DFT results

| crystal | case | method | remark | result |
|---|---|---|---|---|
| bare TiN(100) surface | reaction [C4H9S]* + ZnEt2 → Et* + [C4H9S]ZnEt (ZnEt2 = diethylzinc) at a full inhibitor layer of butanethiol (bound by BuSH → C4H9S* + ½ H2; 5.6 per nm²), less one molecule per cell,, 1.78 nm² of surface per supercell | rev-vdW-DF2//r²SCAN+rVV10 | not checked against measurements; the reference layer relaxed to a lower form | transition-state energy (relative to the separated reactants) 0.61 eV; activation barrier (from the adsorbed state) 1.04 eV; reaction energy (from the separated reactants to the adsorbed products) 0.47 eV; reaction energy (from the separated reactants to the separated products) 1.10 eV |
| amorphous HfO2 with 6.7 OH/nm² | reaction HfCl4 → HfCl3* + Cl* at a full inhibitor layer of butyl(dimethylamino)dimethylsilane (bound by SiMe2(nBu)(NMe2) + H* → SiC6H15* + C2H7N; 2.5 per nm²), less one molecule per cell,, 1.19 nm² of surface per supercell | r²SCAN+rVV10 | an unconfirmed saddle; one patch of a glass that a learned potential made | Bader charge of the reacting O atom at the transition state -1.27 e; Bader charge of the reacting Cl atom at the transition state -0.71 e |
| bare W(110) | MoCl5 adsorbed on a full inhibitor layer of phenylphosphonic acid (bound by PhPO3H2 → PC6H6O3* + ½ H2; 2.0 per nm²), 1.48 nm² cell | transition-state theory on optB88-vdW//r²SCAN+rVV10 | not checked against measurements; the adsorbed precursor is ionized, so this holds only at about one per cell; with estimated vibrations | Arrhenius activation energy of molecular desorption (400 °C) 2.35 eV; log10 of the rate constant of molecular desorption in s⁻¹ (250 °C) -5.8; log10 of the rate constant of molecular desorption in s⁻¹ (400 °C) -0.7; log10 of the rate constant of molecular desorption in s⁻¹ (550 °C) 2.5 |
| bare Ru(0001) | reaction HfCp(NMe2)3 → Hf(C5H5)(NMe2)2* + NMe2* (HfCp(NMe2)3 = (cyclopentadienyl)tris(dimethylamido)hafnium) at a full inhibitor layer of benzenethiol (bound by PhSH → C6H5S* + ½ H2; 1.9 per nm²), 1.57 nm² cell, gas at 10 Pa | transition-state theory on optB88-vdW//r²SCAN+rVV10 | not checked against measurements; the inhibitors move aside, over an unknown barrier; the product can fall back, so it assumes a further step that takes 1 s; with estimated vibrations | log10 of the net rate per site in s⁻¹, ignoring competing reactions (150 °C) -20.1; log10 of the net rate per site in s⁻¹, ignoring competing reactions (250 °C) -19.7; log10 of the net rate per site in s⁻¹, ignoring competing reactions (350 °C) -19.8 |
| methylated a-SiO2 slab modeling SiOCH, bearing 2.8 Si-CH3 groups and 1.4 OH groups per nm² | reaction O-H* + Cu(hfac)2 → O-Cu(hfac)* + Hhfac (Cu(hfac)2 = bis(hexafluoroacetylacetonato)copper) at a full inhibitor layer of (dimethylamino)trimethylsilane (bound by SiMe3(NMe2) + H* → SiC3H9* + C2H7N; 0.7 per nm²), cell footprint 1.45 nm², gas pressure set to 10 Pa | transition-state theory on r²SCAN+rVV10 | not checked against measurements; crowded by its periodic images; no saddle was found; one patch of a glass that a learned potential made; the products lie above the transition state; the slab may have a lower form; with estimated vibrations | log10 of the net rate per site in s⁻¹, ignoring competing reactions (150 °C) -9.9; log10 of the net rate per site in s⁻¹, ignoring competing reactions (250 °C) -7.5; log10 of the net rate per site in s⁻¹, ignoring competing reactions (350 °C) -5.8 |
| bare Cu(100) slab | bis(ethylcyclopentadienyl)ruthenium adsorbed on a full inhibitor layer of aniline (bound by aniline → C6H6N* + ½ H2; 3.9 per nm²), less one molecule per cell,, 1.01 nm² of surface per supercell | r²SCAN+rVV10 | crowded by its periodic images | shortest distance from the molecule's H to an inhibitor's C 2.55 Å; height of the precursor's Ru above the undisturbed layer's top heavy atom 0.5 Å; net Bader charge of the adsorbed molecule -0.02 e |